First-principles data

| crystal | symmetry | case | method | work function [eV] |
|---|---|---|---|---|
| orthorhombic ZrTi2Ni(041) slab | #63 | spin polarization neglected | DFT-r2SCAN | 3.56 |
| hexagonal TaAl5(10-11) slab | #182 | - | r²SCAN+rVV10 | 4.28 |
| Zr2NiSi | P21/m | (012) surface, no spin | DFT-r2SCAN | 4.11 |
| GdY2Ni9 | R-3m | (10-14) surface | DFT-r2SCAN | 3.22 |
| tetragonal Ba8La(301) slab | #139 | - | DFT-r2SCAN | 2.52 |
| hexagonal Zr3In(20-21) slab | #194 | - | DFT-r2SCAN | 3.89 |
| tetragonal Ta3Si2(201) slab | #127 | - | DFT-r2SCAN | 4.50 |
| tetragonal La2GdSi2(110) slab | #127 | - | DFT-r2SCAN | 2.58 |
| Heusler Ni2HfAl(211) slab | #225 | spin polarization neglected | DFT-r2SCAN | 3.87 |
| orthorhombic Ca2Ni3Si5(121) slab | #72 | spin polarization neglected | DFT-r2SCAN | 3.00 |
| tetragonal Mg4CuIn(100) slab | #97 | - | DFT-r2SCAN | 3.63 |
| hexagonal DyZn5(30-31) slab | #191 | - | DFT-r2SCAN | 3.92 |
| NiRhGe | Pnma | (101) surface, no spin | r²SCAN+rVV10 | 4.91 |
| cubic Mo3Os2C(211) slab | #213 | - | DFT-r2SCAN | 4.37 |
| VMo4Si3 | I4/mcm | (301) surface | DFT-r2SCAN | 4.42 |
| Y3Zn4Si4 | Immm | (121) surface | DFT-r2SCAN | 3.86 |
| tetragonal Ni6SiAs(111) slab | #123 | spin polarization neglected | DFT-r2SCAN | 4.84 |
| Ca3NiSn3 | C2/m | (20-1) surface, no spin | DFT (LDA) | 2.95 |
| orthorhombic La2Cu4Zn5(010) slab | #69 | - | DFT-r2SCAN | 2.80 |
| A15 V3Sb(210) slab | - | - | DFT-r2SCAN | 4.21 |
| orthorhombic Fe2Ni(010) slab | #63 | - | DFT-r2SCAN | 4.59 |
| Sr2CuMnO3S | P4/nmm | (001) surface | DFT-r2SCAN | 2.94 |
| tetragonal Ta4BeAl(111) slab | #124 | - | DFT-r2SCAN | 4.09 |
| monoclinic SrPd2Bi2(103) slab | #11 | - | r²SCAN+rVV10 | 3.89 |